With DFT (r2SCAN), we obtain for monoclinic CoTi$_4$S$_8$ (space group No. 12) (remark: the magnetic order is undecided) a net magnetic moment μ of 0.11 Bohr magnetons per atom.
Calculations on monoclinic Zr$_5$TaC$_6$ (space group No. 12) with DFT (r2SCAN) yield a net magnetic moment μ of 0.00 Bohr magnetons per atom.
Calculations on monoclinic LaTaN$_3$ (space group No. 14) with DFT (r2SCAN) yield a net magnetic moment μ of 0.00 Bohr magnetons per atom.
Calculations on cubic Ba$_3$Hg$_3$Bi$_4$ (space group No. 220) with r2SCAN+rVV10 yield a net magnetic moment μ of 0.00 Bohr magnetons per atom.
Calculations on tetragonal Ca$_2$Mg$_2$As$_2$O (space group No. 139) with hybrid DFT (HSE06) yield a net magnetic moment μ of 0.00 Bohr magnetons per atom.
With DFT (r2SCAN), we obtain for CaDy2Te4 (space group P2/m) (remark: 4f moments left out) a net magnetic moment μ of 0.00 Bohr magnetons per atom.
With r2SCAN+rVV10, we obtain for monoclinic Cs$_2$PbTe$_3$ (space group No. 12) a net magnetic moment μ of 0.00 Bohr magnetons per atom.
With DFT (r2SCAN), we obtain for cubic LaYPd$_4$ (space group No. 216) a net magnetic moment μ of 0.00 Bohr magnetons per atom.
Calculations on monoclinic SrB$_2$S$_4$ (space group No. 14) with r2SCAN+rVV10 yield a net magnetic moment μ of 0.00 Bohr magnetons per atom.
Calculations on monoclinic K$_2$BeO$_2$ (space group No. 14) with DFT (r2SCAN) yield a net magnetic moment μ of 0.00 Bohr magnetons per atom.
With DFT (r2SCAN), we obtain for tetragonal Er$_2$CuAl (space group No. 123) (remark: 4f moments left out) a net magnetic moment μ of 0.00 Bohr magnetons per atom.
Calculations on monoclinic Sr$_{23}$PtNb$_4$O$_{32}$ (space group No. 8) with DFT (r2SCAN) yield a net magnetic moment μ of 0.00 Bohr magnetons per atom.
With DFT (r2SCAN), we obtain for orthorhombic LaCu$_4$Al$_2$ (space group No. 62) a net magnetic moment μ of 0.00 Bohr magnetons per atom.
Calculations on monoclinic tantalum trisulphide (TaS$_3$) (space group No. 12) with r2SCAN+rVV10 yield a net magnetic moment μ of 0.00 Bohr magnetons per atom.
Calculations on rhombohedral Bi$_6$UO$_{12}$ (space group No. 148) with DFT (r2SCAN) yield a net magnetic moment μ of 0.00 Bohr magnetons per atom.
Calculations on orthorhombic NdNiP$_2$ (space group No. 62) with DFT (r2SCAN) (remark: 4f moments left out) yield a net magnetic moment μ of 0.00 Bohr magnetons per atom.
With DFT (r2SCAN), we obtain for orthorhombic Th$_5$GeSe$_4$ (space group No. 71) a net magnetic moment μ of 0.00 Bohr magnetons per atom.
With r2SCAN+rVV10, we obtain for trigonal HfZr$_2$C$_3$ (space group No. 164) a net magnetic moment μ of 0.00 Bohr magnetons per atom.
Calculations on rhombohedral GdHfN$_2$ (space group No. 166) with DFT (r2SCAN) yield a net magnetic moment μ of 0.00 Bohr magnetons per atom.
Calculations on tetragonal Zr$_2$PdSb$_3$ (space group No. 115) with DFT (LDA) yield a net magnetic moment μ of 0.00 Bohr magnetons per atom.
With DFT (r2SCAN), we obtain for orthorhombic phosphoryl nitride (PON) (space group No. 24) a net magnetic moment μ of 0.00 Bohr magnetons per atom.
Calculations on tetragonal Sc$_{11}$Ge$_{10}$ (space group No. 139) with r2SCAN+rVV10 yield a net magnetic moment μ of 0.00 Bohr magnetons per atom.
With vdW-DF3-opt2, we obtain for monoclinic CsSbCl$_4$ (space group No. 12) a net magnetic moment μ of 0.00 Bohr magnetons per atom.
With r2SCAN+rVV10, we obtain for tetragonal NaAgF$_4$ (space group No. 140) a net magnetic moment μ of 0.00 Bohr magnetons per atom.
Calculations on B3 aluminium antimonide with HSE06+D3 yield a net magnetic moment μ of 0.00 Bohr magnetons per atom.
Calculations on trigonal PdTeSe (space group No. 156) with optB86b-vdW yield a net magnetic moment μ of 0.00 Bohr magnetons per atom.
With hybrid DFT (HSE06), we obtain for α-KHoW (remark: 4f moments left out) a net magnetic moment μ of 0.00 Bohr magnetons per atom.
With DFT (r2SCAN), we obtain for orthorhombic cobalt arsenide sulfide (CoAsS) (space group No. 31) a net magnetic moment μ of 0.00 Bohr magnetons per atom.
With HSEsol, we obtain for Zn8Ge8Sb15N (space group C2) a net magnetic moment μ of 0.00 Bohr magnetons per atom.
With DFT (r2SCAN), we obtain for ScPd4In3 (space group I4/mmm) a net magnetic moment μ of 0.00 Bohr magnetons per atom.
With DFT (r2SCAN), we obtain for monoclinic Nd$_2$GeS (space group No. 15) (remark: 4f moments left out) a net magnetic moment μ of 0.00 Bohr magnetons per atom.
Calculations on orthorhombic Er$_2$Os (space group No. 62) with DFT (r2SCAN) (remark: 4f moments left out) yield a net magnetic moment μ of 0.00 Bohr magnetons per atom.